First-principles data

Q: What does DD-RSH-CAM give for Bi on S's site in Zn4SeS3 (P-43m) (an ordered alloy) (remark: this charge state isn't settled)?
A: The closest bismuth–sulfur distance, charge state +5 is 2.58 Å, the off-center distance of the Bi dopant, charge state +5 is 1.79 Å, the closest bismuth–zinc distance, charge state +2 is 2.79 Å, the off-center distance of the Bi dopant, charge state +2 is 0.36 Å, the closest bismuth–zinc distance, charge state +1 is 2.75 Å and the off-center distance of the Bi dopant, charge state +1 is 0.01 Å.